Computed values

orthorhombic InZr₃ (space group Pmmm, #47) by WC (remark: doubtful) => mean Fermi velocity 2.683 10⁵ m/s
monoclinic Tl₃TeBr (space group C2/m, #12), +1.5% (100) biaxial strain by r²SCAN (remark: without LO-TO splitting) => highest zone-center phonon frequency 102 cm⁻¹